Calculated properties

According to WC, ScTiRu [P-62m] has a density of states N(E) averaged over approximately EF ± 0.2 eV of 1.190 states/eV per atom.

At the SCAN level, Heusler AlCu₂Ti (-1.5% [110] uniaxial strain) shows a density of states N(E) averaged over approximately EF ± 0.2 eV of 0.395 states/eV per atom and an average Fermi velocity of 5.347 10⁵ m/s.

At the DFT (LDA) level, monoclinic NbTiCN [P2₁/m] shows a density of states N(E) averaged over approximately EF ± 0.2 eV of 0.334 states/eV per atom.

At the DFT-HSE06 level, tetragonal AuCaSi₃ [I4mm] (lattice fixed to that of CaCuSi₃) shows a density of states N(E) averaged over approximately EF ± 0.2 eV of 0.191 states/eV per atom.

At the DFT-HSE06 level, NiPdZn2As2 [P-4m2] (+1.5% uniaxial strain along [100]) shows a density of states N(E) averaged over approximately EF ± 0.2 eV of 0.216 states/eV per atom, a total energy per atom referenced to zero strain of 0.902 meV per atom and a uniaxial normal stress (compression negative) of 1.315 GPa.

At the vdW-DF3-opt2 level, cubic PtPdSi [F4̄3m] shows a density of states N(E) averaged over approximately EF ± 0.2 eV of 0.469 states/eV per atom and an average Fermi velocity of 6.309 10⁵ m/s.

At the HISS level, tetragonal GaMn₄C [I422] (remark: not the ground state; doubtful) shows a density of states N(E) averaged over approximately EF ± 0.2 eV of 0.314 states/eV per atom.

According to SG4, tetragonal SnInZr₂ [P4/mmm] has a density of states N(E) averaged over approximately EF ± 0.2 eV of 0.554 states/eV per atom and an average Fermi velocity of 5.076 10⁵ m/s.

According to DFT-PBEsol, rhombohedral SnY₂Se [R3̄m] has a density of states N(E) averaged over approximately EF ± 0.2 eV of 0.404 states/eV per atom, an average Fermi velocity of 4.119 10⁵ m/s, a G_VRH of 26.42 GPa, a Hill-averaged Young's modulus of 69.98 GPa, a C11 of 88.37 GPa and a C12 of 49.76 GPa.

At the r²SCAN+rVV10 level, tetragonal Ag₃Ni [I4/mmm] shows a density of states N(E) averaged over approximately EF ± 0.2 eV of 0.455 states/eV per atom and an average Fermi velocity of 6.049 10⁵ m/s.

At the LDA (VWN) level, tetragonal Au₄Hf [I4/m] (-0.5% [001] uniaxial strain) shows a density of states N(E) averaged over approximately EF ± 0.2 eV of 0.263 states/eV per atom.

According to DFT-PBEsol, Sc4As3S [Cmmm] (on the lattice of Sc4As3Se) has a density of states N(E) averaged over approximately EF ± 0.2 eV of 0.243 states/eV per atom.

According to MN15-L, ZrMoN [P4/nmm] (at 8 GPa) has a density of states N(E) averaged over approximately EF ± 0.2 eV of 0.385 states/eV per atom.

According to AM05, tetragonal Ag₂RhMg₃ [P4/mmm] has a density of states N(E) averaged over approximately EF ± 0.2 eV of 0.300 states/eV per atom.

According to DFT (LDA), orthorhombic Co₂Y₂Mg [Immm] (pressurized to 1.5 GPa) has a density of states N(E) averaged over approximately EF ± 0.2 eV of 0.611 states/eV per atom.

According to DFT-r2SCAN, orthorhombic In₂B₃As₃Sb₂ [Imm2] (pressurized to 16 GPa) has a density of states N(E) averaged over approximately EF ± 0.2 eV of 0.334 states/eV per atom.

At the r²SCAN+rVV10 level, orthorhombic NiPtIrTi [Pmmm] (remark: doubtful: the cells may be in different spin or electronic states, so their differences needn't come from the stated change) shows a density of states N(E) averaged over approximately EF ± 0.2 eV of 0.749 states/eV per atom and an average Fermi velocity of 2.868 10⁵ m/s.

At the HISS+SOC level, trigonal Sn₂Ir₂Mg [P3̄m1] ((112̄0) in-plane biaxial strain of +1.5%) shows a density of states N(E) averaged over approximately EF ± 0.2 eV of 0.322 states/eV per atom, a total energy per atom referenced to zero strain of 7.262 meV per atom and a mean biaxial stress (tension positive) of 4.021 GPa.

According to rev-vdW-DF2, orthorhombic Sn₆TeSe₃ [Amm2] has a density of states N(E) averaged over approximately EF ± 0.2 eV of 0.373 states/eV per atom.

According to HSE12s, tetragonal SnMoW [I4/mmm] has a density of states N(E) averaged over approximately EF ± 0.2 eV of 0.228 states/eV per atom.

At the DFT-r2SCAN level, MgTi2Zr [P4mm] shows a density of states N(E) averaged over approximately EF ± 0.2 eV of 0.787 states/eV per atom, an unscreened plasma energy averaged over polarisation directions of 2.672 eV, an intraband plasma frequency ωp (E ∥ ab) of 2.775 eV, an unscreened plasma frequency along c of 2.455 eV, a direction-averaged ρλ of 20.70 10⁻¹⁶ Ω m² and an ab-plane ρ × λ of 19.03 10⁻¹⁶ Ω m².

At the DFT-r2SCAN level, ScMoSnN [P-6m2] shows a density of states N(E) averaged over approximately EF ± 0.2 eV of 0.390 states/eV per atom.

According to DFT-r2SCAN, trigonal MoTiZr [P3m1] has a density of states N(E) averaged over approximately EF ± 0.2 eV of 0.895 states/eV per atom, an average Fermi velocity of 2.972 10⁵ m/s, an unscreened plasma energy averaged over polarisation directions of 4.024 eV, an intraband plasma frequency ωp (E ∥ ab) of 2.764 eV, an unscreened plasma frequency along c of 5.770 eV and a direction-averaged ρλ of 12.98 10⁻¹⁶ Ω m².

At the DFT-HSE06 level, orthorhombic Ni₂W [Immm] ((001) in-plane biaxial strain of -1%) shows a density of states N(E) averaged over approximately EF ± 0.2 eV of 0.385 states/eV per atom, an average Fermi velocity of 6.309 10⁵ m/s, a total energy per atom referenced to zero strain of 4.097 meV per atom and a mean biaxial stress (tension positive) of -5.506 GPa.

At the HISS level, tetragonal Al₃Co [P4/mmm] (lattice fixed to that of TiAl₃) shows a density of states N(E) averaged over approximately EF ± 0.2 eV of 0.243 states/eV per atom and an average Fermi velocity of 10.14 10⁵ m/s.

At the MS0 level, Al2C [P-3m1] (on the lattice of Al2B) shows a density of states N(E) averaged over approximately EF ± 0.2 eV of 0.360 states/eV per atom.

According to DFT-HSE06, tetragonal PtNb₂Hf [P4₂/mmc] has a density of states N(E) averaged over approximately EF ± 0.2 eV of 0.479 states/eV per atom.

At the DFT-HSE06 level, TaAl3 [P4/mmm] shows a density of states N(E) averaged over approximately EF ± 0.2 eV of 0.281 states/eV per atom and an average Fermi velocity of 8.876 10⁵ m/s.

At the DFT (LDA) level, MgVSn [P4/nmm] (at 4 GPa) shows a density of states N(E) averaged over approximately EF ± 0.2 eV of 0.565 states/eV per atom.

At the DFT-PBEsol level, hexagonal PbAuPr [P6₃mc] shows a density of states N(E) averaged over approximately EF ± 0.2 eV of 2.529 states/eV per atom, a degree of spin polarisation around EF of 92.69 % and a highest spin magnetic moment among all atomic sites of 2.018 μB.

At the optPBE-vdW level, rhombohedral Co₂MnLa [R3̄m] shows a density of states N(E) averaged over approximately EF ± 0.2 eV of 1.023 states/eV per atom, an average Fermi velocity of 2.196 10⁵ m/s, a degree of spin polarisation around EF of -42.14 % and a highest spin magnetic moment among all atomic sites of 2.186 μB.

At the DFT-r2SCAN level, monoclinic AgAu₄Ti [C2/m] (lattice fixed to that of HfAu₄Ag) shows a density of states N(E) averaged over approximately EF ± 0.2 eV of 0.629 states/eV per atom, an unscreened plasma energy averaged over polarisation directions of 4.586 eV and a direction-averaged ρλ of 12.50 10⁻¹⁶ Ω m².